Simulation summary

| Formula | Symmetry | Case | Method | Result |
|---|---|---|---|---|
| RuCo | P3m1, #156 | Fe_Co defect (site 1 of 4), 6.25% Fe-doped | DFT (PBEsol) | a 2.616 Å; c 16.13 Å; average nearest-neighbor distance at the 12-coordinate dopant site 2.571 Å; ΔV_atom/V_atom 0.070 % |
| Ga3PAsSb | P3m1, #156 | - | DFT (PBE) | a 4.123 Å; c 10.11 Å |